First-principles data

Ba4ZrTi2SnO12 [R-3m, rhombohedral]
functional: HSE06
theoretical density: 6.47 g cm⁻³

Ti3W4C7 [R-3m, rhombohedral]
functional: r2SCAN
theoretical density: 11.22 g cm⁻³
E_hull (compound itself excluded from the hull): -4 meV per atom
cohesive energy of the solid: 7.64 eV/atom
DOS at EF: 0.09 per eV per atom

Y4ScRu3 [P4/mmm, tetragonal]
functional: r2SCAN
theoretical density: 6.60 g cm⁻³
E_hull (compound itself excluded from the hull): 147 meV per atom
cohesive energy of the solid: 5.16 eV/atom
DOS at EF: 0.66 per eV per atom

Rb2SnTe4 [C2/m, monoclinic]
functional: r2SCAN+rVV10
theoretical density: 4.47 g cm⁻³
E_hull (compound itself excluded from the hull): 67 meV per atom
cohesive energy of the solid: 2.84 eV/atom

Mn3ScO6 [Ia-3, cubic]
functional: r2SCAN
theoretical density: 4.66 g cm⁻³
E_hull (compound itself excluded from the hull): 28 meV per atom
cohesive energy of the solid: 5.58 eV/atom

V5Ge3 [P63/mcm, hexagonal], spin-restricted
functional: r2SCAN
theoretical density: 7.09 g cm⁻³
cohesive energy of the solid: 4.72 eV/atom
DOS at EF: 0.849 per eV per atom

SrLa3Mn4Sn4 [P4/nmm, tetragonal]
functional: r2SCAN
theoretical density: 6.18 g cm⁻³
E_hull (compound itself excluded from the hull): 17 meV per atom
cohesive energy of the solid: 3.87 eV/atom
DOS at EF: 0.12 per eV per atom

Sb2Te3 (antimony telluride) [Pnma, orthorhombic]
functional: r2SCAN+rVV10
theoretical density: 6.02 g cm⁻³
cohesive energy of the solid: 2.73 eV/atom
experiment: Sb2Te3 (R-3m): density 6.44 g/cm³ (298 K), cohesive energy 2.53 eV per atom (heats of formation)

Na6GaH8 [Fm-3m]
functional: PBEsol
theoretical density: 1.74 g cm⁻³
E_hull (compound itself excluded from the hull): 98 meV per atom
DOS at EF: 0.15 per eV per atom

CaNb5In4 [P4/mmm, tetragonal]
functional: r2SCAN
theoretical density: 7.41 g cm⁻³
E_hull (compound itself excluded from the hull): 94 meV per atom
cohesive energy of the solid: 4.52 eV/atom
DOS at EF: 0.71 per eV per atom

Sc2CSe [R-3m, rhombohedral]
functional: r2SCAN
theoretical density: 4.60 g cm⁻³
E_hull (compound itself excluded from the hull): 7 meV per atom
cohesive energy of the solid: 5.93 eV/atom
DOS at EF: 0.05 per eV per atom

CaPrSe2 [P4/mmm, tetragonal]
functional: r2SCAN
theoretical density: 5.25 g cm⁻³
E_hull (compound itself excluded from the hull): 31 meV per atom
DOS at EF: 0.29 per eV per atom

SmInS3 [P21/m, monoclinic]
functional: HSE06+D3
theoretical density: 5.59 g cm⁻³
E_hull (compound itself excluded from the hull): 10 meV per atom
experiment: SmInS3 (orthorhombic, Pbam): density 5.08 g/cm³ (directly measured density)

Cu2BeSiSe4 [Pmn21, orthorhombic]
functional: r2SCAN
theoretical density: 5.06 g cm⁻³
E_hull (compound itself excluded from the hull): 25 meV per atom
cohesive energy of the solid: 3.79 eV/atom

KNiO2 [C2/m, monoclinic]
functional: r2SCAN+U
theoretical density: 4.56 g cm⁻³
E_hull (compound itself excluded from the hull): 54 meV per atom

Ca4ZnSi7 [C2]
functional: r2SCAN
theoretical density: 2.87 g cm⁻³
E_hull (compound itself excluded from the hull): 21 meV per atom
cohesive energy of the solid: 3.98 eV/atom
DOS at EF: 0.25 per eV per atom

LaHfZr4GeNbO16 [P21, monoclinic]
functional: r2SCAN
theoretical density: 6.49 g cm⁻³
E_hull (compound itself excluded from the hull): 58 meV per atom
cohesive energy of the solid: 7.08 eV/atom

LiCaPO4 (lithium calcium phosphate) [P31c, trigonal]
functional: r2SCAN
theoretical density: 2.91 g cm⁻³
E_hull (compound itself excluded from the hull): 4 meV per atom
cohesive energy of the solid: 5.55 eV/atom

Pt3Zn2Te [I4/mmm]
functional: r2SCAN+rVV10
theoretical density: 13.82 g cm⁻³
E_hull (compound itself excluded from the hull): 82 meV per atom
cohesive energy of the solid: 4.50 eV/atom
DOS at EF: 0.39 per eV per atom

MnNi2Al3 [Cmmm]
functional: r2SCAN
theoretical density: 5.64 g cm⁻³
E_hull (compound itself excluded from the hull): 62 meV per atom
cohesive energy of the solid: 4.38 eV/atom
DOS at EF: 0.49 per eV per atom

Ac3AsSe2 [Immm, orthorhombic]
functional: r2SCAN+rVV10
theoretical density: 7.96 g cm⁻³
E_hull (compound itself excluded from the hull): 3 meV per atom
cohesive energy of the solid: 5.40 eV/atom
DOS at EF: 0.41 per eV per atom

Ho3N2 [P-3m1, trigonal]
functional: r2SCAN+D4
theoretical density: 9.83 g cm⁻³
E_hull (compound itself excluded from the hull): 36 meV per atom
DOS at EF: 0.27 per eV per atom

Mo4BS8Br3 [P-6, hexagonal]
functional: r2SCAN+rVV10
theoretical density: 4.27 g cm⁻³
E_hull (compound itself excluded from the hull): 13 meV per atom
cohesive energy of the solid: 4.58 eV/atom

AlBN2 [I-42d, tetragonal]
functional: r2SCAN
theoretical density: 3.43 g cm⁻³
E_hull (compound itself excluded from the hull): 275 meV per atom
cohesive energy of the solid: 6.07 eV/atom